At the r2SCAN+rVV10 on r2SCAN geometries level, one impact of a neutral 25 eV He atom on rearranged form of amorphous Si3N4 with NH2 and NH (incident along the normal, on a line that passes 1.12 Å from N 4.2 Å below the top and 0.41 Å from Si 5.2 Å below the top, slab at 0 K, at the moment of the greatest force on the projectile) (remark: not checked against measurements; the pseudopotentials make the closest collision's repulsion too low; one trajectory, not a mean; a learned potential made the glass) shows a system potential energy measured from that of the unperturbed target and the free projectile of 13.83 eV.

At the r2SCAN level, one impact of a neutral 25 eV Ar atom on a-SiO2 with 2.1 OSiMe3 nm⁻² and 2.1 OH nm⁻² (incident along the normal, aimed at a point 0.1 Å from the highest Si atom, on a line that passes 1.55 Å from H 1.8 Å above the top and 1.67 Å from H 1.9 Å above the top, slab at 0 K, at the moment of the greatest force on the projectile) (remark: not checked against measurements; one trajectory, not a mean; a learned potential made the glass) shows a system potential energy measured from that of the unperturbed target and the free projectile of 13.45 eV.

According to r2SCAN+rVV10 on r2SCAN geometries, one impact of a neutral 25 eV Ne atom on p(2×2)-reconstructed Si(100) (initially bare, buckled dimers) after an uptake of 13.5 F atoms nm⁻² (incident along the normal, aimed at a point 0.1 Å from the highest Si atom, on a line that passes 1.30 Å from F 0.8 Å above the top and 1.50 Å from F 0.6 Å above the top, slab at 0 K, at the moment of the greatest force on the projectile) (remark: not checked against measurements; one trajectory, not a mean) has a system potential energy measured from that of the unperturbed target and the free projectile of 15.22 eV.